monoclinic HfO2 in P21/c, S on O's site, on the O site with 3 Hf neighbours at a mean 2.08 Å, net spin 1 μB at charge +1 and 0 μB at charge 0 by HSE06 (remark: it has rearranged away from the named sites; one charge is never the lowest (negative U)) => mass-weighted displacement ΔQ between charge states +1 and 0 2.99 amu^½ Å, maximum atomic displacement between charge states +1 and 0 0.34 Å